DFT results

Mg4Se3S (space group R3m) by GW (G0W0@r2SCAN) -> computed minimum direct band gap 4.69 eV, renormalisation factor Z at the valence-band maximum 0.79, quasiparticle renormalization factor Z at the CBM 0.83, computed E_g (with SOC) 4.57 eV, computed smallest direct gap including spin–orbit coupling (SOC) 4.57 eV
Ba2BiIrO6 (space group Fm-3m) by DFT-HSE06 -> computed minimum direct band gap 1.26 eV
MgMnV2O6 (space group C2/c) by DFT-HSE06 -> computed minimum direct band gap 2.31 eV
GeH3Cl (space group Cmc21) by DFT-HSE06 -> computed minimum direct band gap 6.11 eV, computed E_g (with SOC) 5.97 eV
RbHg2TcBr8 (space group P-1) by DFT-HSE06 -> computed minimum direct band gap 1.65 eV
PtS2 (space group Pnma) by DFT-HSE06 -> computed minimum direct band gap 1.38 eV, computed E_g (with SOC) 1.14 eV, computed smallest direct gap including spin–orbit coupling (SOC) 1.43 eV; vs expt.: PtS2 (P-3m1): band gap = 0.95 eV
PtAu(SO4)2 (space group C2/m) by DFT-HSE06 -> computed minimum direct band gap 1.91 eV
Fr2UI6 (space group Fm-3m) by r2SCAN+U -> computed minimum direct band gap 1.51 eV, computed E_g (with SOC) 1.27 eV
FrCoAmS3 (space group Cmcm) by DFT-HSE06 -> computed minimum direct band gap 1.15 eV
C9H14ClNO4S2 (space group P-1) by r2SCAN+rVV10 -> computed minimum direct band gap 3.89 eV
RbKZnPb (space group Amm2) by DFT-HSE06 -> computed minimum direct band gap 0.69 eV, computed E_g (with SOC) 0.47 eV, computed smallest direct gap including spin–orbit coupling (SOC) 0.77 eV
K3CuGe4 (space group Pmmn) by DFT-HSE06 -> computed minimum direct band gap 1.64 eV, computed E_g (with SOC) 1.34 eV
K2Tl2SnCl6 (space group C2/m) by DFT-HSE06 -> computed minimum direct band gap 3.62 eV, computed E_g (with SOC) 3.26 eV, computed smallest direct gap including spin–orbit coupling (SOC) 3.40 eV
Na2LiGaI4 (space group P2/m) by DFT-HSE06 -> computed minimum direct band gap 3.56 eV, computed E_g (with SOC) 3.43 eV, computed smallest direct gap including spin–orbit coupling (SOC) 3.48 eV
KMgCrBr6 (space group P-31c) by DFT-HSE06 -> computed minimum direct band gap 3.30 eV
La4FeO8 (space group Cmmm) by DFT-HSE06 -> computed minimum direct band gap 3.39 eV
Pr(NO3)(OH)2 (space group P21) by r2SCAN+rVV10 (remark: 4f levels left out) -> computed minimum direct band gap 4.11 eV
FrNaH2 (space group P4/nmm) by DFT-HSE06 -> computed minimum direct band gap 3.67 eV, computed E_g (with SOC) 3.44 eV, computed smallest direct gap including spin–orbit coupling (SOC) 3.64 eV
PbGa2Sb2O7 (space group R32) by DFT-HSE06 -> computed minimum direct band gap 4.44 eV, computed E_g (with SOC) 3.59 eV, computed smallest direct gap including spin–orbit coupling (SOC) 4.07 eV
K3Fe5(PO4)6 (space group C2/c) by r2SCAN+U -> computed minimum direct band gap 2.31 eV
Cs2CuBr4 (space group P4/mmm) by r2SCAN+rVV10 -> computed minimum direct band gap 1.06 eV
SrPb2Br6 (space group C2/m) by DFT-HSE06 -> computed minimum direct band gap 4.04 eV, computed E_g (with SOC) 3.32 eV, computed smallest direct gap including spin–orbit coupling (SOC) 3.45 eV
Cs2NaTiF6 (space group C2/m) by DFT-HSE06 -> computed minimum direct band gap 3.26 eV
Rb2Se (space group Pnma) by DFT-HSE06 -> computed minimum direct band gap 2.74 eV, computed E_g (with SOC) 2.69 eV